crystal & system & theory & remark & principal ⁴³Ca hyperfine value (smallest in size) [MHz] & principal ⁴³Ca hyperfine value (middle in size) [MHz] & principal ⁴³Ca hyperfine value (largest in size) [MHz] \\
\hline
2H-aluminum nitride & Ca$_\text{Al}$–H$_\text{i}$ center, charge +1, spin 1/2, about C1 symmetry, nucleus: Ca with 5 N at 2.17 to 2.86 Å, part of the defect, 2.24 Å from the atom with the most spin & HSE06 & the isotropic part lacks core polarization & -16.9 & -17.0 & -37.5 \\